Ti5NbN6 (P-3m1), +0.75% uniaxial strain along [1-100] / r2SCAN / density of states N(E) averaged over approximately EF ± 0.4 eV 0.432 states/eV per atom / energy relative to the unstrained structure 0.698 meV per atom / stress along the uniaxial loading direction (positive for tension) 3.161 GPa
cubic PdSe2, +1.5% (110) biaxial strain, out-of-plane dimension fixed / optB86b-vdW / density of states N(E) averaged over approximately EF ± 0.4 eV 0.593 states/eV per atom
HfTiTaN3 (P-3m1), -0.75% biaxial strain in the (0001) plane / LDA / density of states N(E) averaged over approximately EF ± 0.4 eV 0.369 states/eV per atom / mean in-plane stress σ∥ (positive = tensile) -3.985 GPa
TiSn3S4Te4 (C2/m) / optB88-vdW / density of states N(E) averaged over approximately EF ± 0.4 eV 0.415 states/eV per atom
HfO8TiV2 (Cmm2), under uniaxial strain of -1.2% in the [100] direction / PBE / density of states N(E) averaged over approximately EF ± 0.4 eV 0.349 states/eV per atom / largest atomic spin magnetic moment 1.232 μ_B / energy relative to the unstrained structure 1.628 meV per atom / stress along the uniaxial loading direction (positive for tension) -3.795 GPa
WS3 (P6/mmm) / LDA / density of states N(E) averaged over approximately EF ± 0.4 eV 0.528 states/eV per atom
As5NiOs3Sb3 (Pm), -3% biaxial strain parallel to (001) / optB88-vdW (remark: doubtful) / density of states N(E) averaged over approximately EF ± 0.4 eV 0.260 states/eV per atom
PbSiSn (P3m1) / PBE / density of states N(E) averaged over approximately EF ± 0.4 eV 0.303 states/eV per atom
AuCu2Ni6Sn3 (Immm), +2% biaxial strain parallel to (100) / PBEsol / density of states N(E) averaged over approximately EF ± 0.4 eV 0.550 states/eV per atom / energy relative to the unstrained structure 7.419 meV per atom / mean in-plane stress σ∥ (positive = tensile) 4.220 GPa
Mo3ReSe8 (Pmm2) / rev-vdW-DF2 / density of states N(E) averaged over approximately EF ± 0.4 eV 0.242 states/eV per atom
AuIn4Ni7 (P-6m2), 8 GPa / PBEsol / density of states N(E) averaged over approximately EF ± 0.4 eV 0.638 states/eV per atom
Mo2Sn2S7Se (P3m1) / r²SCAN+rVV10 / density of states N(E) averaged over approximately EF ± 0.4 eV 0.157 states/eV per atom